DFT results

r²SCAN molecular dynamics predicts that the recoil ejection of F from the surface of initially bare TiN(100), then modified (N replaced by 3 F: 5.6 per nm²) (kick along the outward normal to the F atom, which has 1 F-Ti bond to the surface and lies 0.02 Å below the highest atom, 0.71 nm² cell at 0 K, one trajectory after a recoil of 8.328 eV) (remark: the fragment may still share charge with the slab where its flight was stopped) has a restoring force on F at 5.93 fs of 2.19 eV/Å, a restoring force on F at 12.25 fs of 2.81 eV/Å, a restoring force on F at 18 fs of 2.67 eV/Å, a restoring force on F at 25.59 fs of 2.10 eV/Å, a restoring force on F at 33.98 fs of 1.67 eV/Å and a restoring force on F at 44.7 fs of 0.94 eV/Å. LDA predicts that lanthanum-doped wurtzite AlN (16.7% of cation sites) ((0001) film at +1% biaxial strain, one quasi-random Al40La8N48 cell) (remark: not checked against measurements) has an ε11^S (static, ⊥ c) of 11.86 and a c-axis static dielectric constant, strain-clamped of 13.86. HSE06 predicts that the complex formed by a sulfur substitutional on oxygen and an oxygen vacancy defect in alpha-quartz silica (net spin 1 μB at charge +1 and 0 μB at charge 0, in a metastable form at charge +1) (remark: one charge is never the lowest (negative U)) has a donor level (+/0) above Ev of 1.65 eV and a donor level (+/0) below Ec of 6.18 eV. RPBE gives Ru segregated to the Σ11 (113)[1-10] symmetric tilt GB in face-centred cubic Cu (1.18 solute atoms per nm²) (remark: the same calculation in r2SCAN missed its lab check; the solute's site lies off the boundary plane) a lowest segregation energy E_seg,min with respect to the most stable solute site in bulk Cu (negative if bound) of 0.03 eV. optB88-vdW//r²SCAN+rVV10 gives tricarbonyl(trimethylenemethane)ruthenium adsorbed on a full inhibitor layer of bis(dimethylamino)dimethylsilane (bound by SiMe2(NMe2)2 + H* → SiC4H12N* + C2H7N; 2.0 per nm²) on amorphous TiO2 with 4.1 OH per nm² (1.46 nm² cell) (remark: not checked against measurements; one patch of a glass that a learned potential made) an adsorption energy of the intact molecule, negative when bound of -0.79 eV. harmonic transition-state theory on r²SCAN+rVV10//rev-vdW-DF2 gives C-H bond scission in adsorbed CH to give C* + H* on Al/Co-terminated CoAl(110) (remark: the same calculation in rev-vdW-DF2 missed its lab check on barriers; the slab's lower magnetic state isn't used) a log10 kf(200 °C) in s⁻¹ of 4.9, a log10 kf(300 °C) in s⁻¹ of 6.3 and a log10 kf(400 °C) in s⁻¹ of 7.3. optB88-vdW//rev-vdW-DF2 gives the reaction BHOC(CF3)(CHC(CF3)(O))* → BOC(CF3)(CHC(CF3)(O))* + H* on Rh(111) (remark: not checked against measurements) a ΔE of reaction with adsorbates at infinite separation of -0.07 eV. transition-state theory with Eckart tunneling on ωB97M-V//ωB97X-D3(BJ) gives gas-phase HCl activation by IrCl3 through oxidative addition to yield IrHCl4 (remark: this method missed its lab check on rates; may be far slower at low pressure; strong spin-orbit coupling is left out) a common logarithm of the high-pressure limiting rate coefficient in cm³ molecule⁻¹ s⁻¹ at 100 °C of -16.0, a common logarithm of the high-pressure limiting rate coefficient in cm³ molecule⁻¹ s⁻¹ at 200 °C of -15.4, a common logarithm of the high-pressure limiting rate coefficient in cm³ molecule⁻¹ s⁻¹ at 300 °C of -15.0 and a common logarithm of the high-pressure limiting rate coefficient in cm³ molecule⁻¹ s⁻¹ at 400 °C of -14.7.